We ran PBE+D4 on Cd3Hg3Se2STe3 (space group Cm) and found that its calculated highest occupied to lowest unoccupied eigenvalue gap is 0.000 eV.
When the (010) surface of LiC (space group Immm) (9.6 Å film) is calculated with PBE (remark: doubtful: it includes the strain energy of another functional's geometry), the surface energy is 0.93 J m⁻².